First-principles data

When indium incorporated on the tungsten sublattice (site 2 of 2) in ordered Ta0.5Nb0.5WSe4 in P3m1, no. 156 (1-in-8 replacement) is calculated with r²SCAN+SOC (remark: doubtful: the cells may differ in a second way, such as a distortion that only some of them made, so their differences needn't come from the stated change), the density of states within about 0.4 eV of the Fermi level is 0.462 states/eV per atom.
We ran r2SCAN on the (100) surface of AuAg4In in Cmmm (4.1 Å film) (remark: doubtful) and found that its density of states within about 0.2 eV of the Fermi level is 0.416 states/eV per atom.
We ran r2SCAN on Cr5V3C4O4 in Cm, no. 8 (remark: doubtful: the cells may be in different spin or electronic states, so their differences needn't come from the stated change) and found that its density of states within about 0.4 eV of the Fermi level is 0.365 states/eV per atom, its spin polarisation near the Fermi level is 5.37 % and its largest spin moment on one atom is 2.487 μB.
When the (11-20) surface plane of ordered In0.25Ga0.75P0.75As0.25 in R3m, no. 160 (7.9 Å thick layer) is calculated with PBEsol, the theoretical smallest direct gap is 1.525 eV.
We ran r²SCAN+rVV10 on manganese incorporated on the copper sublattice in Cu3CsO2 in P-3m1, no. 164 (1-in-18 replacement) (remark: doubtful: it includes the strain energy of another functional's geometry) and found that its substitution energy is -0.25 eV.
We ran PET-OMat-S (machine-learned potential) on MoCoGa in I4mm and found that its elastic constant C44 is 124.5 GPa, its Poisson's ratio (Hill average) is 0.302, its longitudinal speed of sound in a polycrystal is 5.648 km/s, its transverse speed of sound in a polycrystal is 3.006 km/s and its elastic Debye temperature is 421.5 K.
When NiCsC2N2Cl in I4/mmm, no. 139 is calculated with PBEsol+SOC, the largest spin moment on one atom is 1.472 μB and the largest orbital moment on one atom, in size is 0.105 μB.
When LuCuO3 in Pnma is calculated with PBEsol, the shear modulus (Hill average) is 64.21 GPa, the Young's modulus (Hill average) is 168.3 GPa, the Poisson's ratio (Hill average) is 0.311, the longitudinal speed of sound in a polycrystal is 5.125 km/s and the transverse speed of sound in a polycrystal is 2.686 km/s.